First-principles data

amorphous HfO2 with 6.7 F per nm², surface O atom (bonded to Hf, and to W of the adsorbate; 2.6 Å below the adsorbate-free surface's top heavy atom) beside intact adsorbed WF6, coverage 0.84 per nm²
functional: r²SCAN ΔSCF on r²SCAN+rVV10 geometries
remark: its lab check passed, but had no case like this; one small patch, and a learned potential made the glass; the surface is metastable, as it has a lower form; a bond of the surface opens
binding energy Eb of the oxygen 1s level with respect to the vacuum level of the surface without adsorbates (calibrated to one measured line): 536.61 eV
O 1s core-level shift with respect to the substrate line: 0.98 eV
O 1s BE shift from the substrate line (initial-state part only): 0.87 eV
final-state term of ΔEB(O 1s) relative to the substrate peak: 0.11 eV